Simulation summary

When a sheet of As2Sb2SeTe2S3 is calculated with DFT (PBEsol) (remark: doubtful: the cell and its end members may not have kept one structure), the energy of mixing from As2Sb2SeTe5 and As2Sb2SeS5 as such sheets is 44.95 meV/atom.